First-principles data

compound, space group, system, functional, result, measured
HfSSe, P3m1, "freestanding sheet, 1-layer-thick film", DFT (PBE), electron affinity 5.0 eV, -
karrooite (magnesium dititanate), -, "(001) surface, 4.9 Å thin film", DFT-LDA, calculated bandgap 2.7 eV, bulk MgTi2O5 (Cmcm): band gap = 3.6 eV (298 K)
InGaAl2N4, P3m1, "(11-20) surface, 6.5 Å thin film", HSE06@PBE, calculated bandgap 2.5 eV, -
TiSi2O6, C222, "F_O defect (next to 2 Si), x_F = 16.7%", DFT-LDA, a-axis lattice constant 4.321 Å; b-axis lattice constant 9.873 Å; cell parameter along the c axis 6.296 Å; average distance from the dopant site to its 2 nearest neighbors 1.743 Å; relative change in volume per atom -2.833 %, -